At the DD-RSH-CAM level, Cs4BiPO5 [Cm] shows a calculated band-gap energy of 3.7 eV.
According to PBEsol, Ti5FeZn4 [P4/mmm] (lattice parameters set to Zr5FeZn4 values) has a net magnetization of 0.1 μB per atom.
At the PBEsol level, C16H8F6O6S2 [P-1] (1.5 GPa) shows a calculated band-gap energy of 1.8 eV.
At the r2SCAN level, AlNb2Mo [P4/mmm] shows an E_f of -0.2 eV atom⁻¹.
At the SCAN level, YO2 [P42/mnm] (remark: doubtful: it includes the strain energy of another functional's geometry) shows an E_f of -2.8 eV atom⁻¹.
According to HSE06, LaYTa2O8 [P2] has a unit cell dimension a of 5.207 Å, a b-axis length of 5.614 Å, a unit-cell parameter c of 5.384 Å, a mass per unit volume of 7.623 g/cm^3, an average nearest-neighbor distance of 1.987 Å and a cell angle beta (conventional cell) of 96.63 °.
At the PBEsol level, RhAgCu2 [Pmm2] shows a V/N of 13 Å³ per atom.
At the HSE06 level, HgZn3SSe3 [Cm] (+2.4% equibiaxial strain in (001)) shows a calculated band-gap energy of 1.6 eV.
According to HSE06@PBE, Mg2ZnO3 [I4/mmm] (-1% equibiaxial strain in (100)) has a calculated band-gap energy of 4.4 eV.
According to r2SCAN, Ru3Ni2 [R-3m] (on the lattice of Co3Ni2) has an average nearest-neighbor distance of 2.409 Å and an average of the 12 shortest interatomic distances from the Ru site of 2.497 Å.
According to PBEsol, Rb2HgRuF6 [Fm-3m] has a net magnetization of 0.2 μB per atom.
According to r2SCAN, BaCuGa3 [I4mm] (+2.4% equibiaxial strain in (001)) has a V/N of 22 Å³ per atom.